Relaxed structures from a DFT study of the gas-phase ligand exchange WH2Cl4 + SiH4 → WH3Cl3 + SiH3Cl

They can include metastable forms and fragments. Learned potentials proposed many of the starting structures.

The products' complex (4 Cl, 6 H, 1 Si and 1 W atoms, singlet), relaxed in ωB97X-D3(BJ):
12
pbc="F F F"
W 1.222 1.013 0.207
Cl -0.261 2.084 -1.154
Cl 2.283 2.844 1.001
Cl 0.065 -1.227 -1.459
Cl 3.03 -0.006 -0.726
H 0.982 0.961 1.843
H 1.211 -0.458 0.989
Si -1.781 -1.385 -0.52
H -2.534 -2.41 -1.274
H -1.538 -1.818 0.872
H -2.442 -0.069 -0.586
H -0.238 0.47 0.81

The products' complex (4 Cl, 6 H, 1 Si and 1 W atoms, singlet), relaxed in ωB97X-V:
12
pbc="F F F"
W 1.402 1.238 0.34
Cl -0.091 2.103 -1.128
Cl 2.387 3.033 1.303
Cl -0.157 -1.71 -1.597
Cl 3.049 0.227 -0.834
H 1.123 1.016 1.962
H 1.412 -0.304 0.96
Si -1.967 -1.564 -0.624
H -2.877 -2.583 -1.193
H -1.739 -1.816 0.818
H -2.504 -0.201 -0.837
H -0.037 0.561 0.831
